Calculated properties

formula, symmetry, method, largest sphere-integrated spin magnetic moment [μ_B]
Ag2CuPt2O6, "C2/m, No. 12", r2SCAN+U, 0.71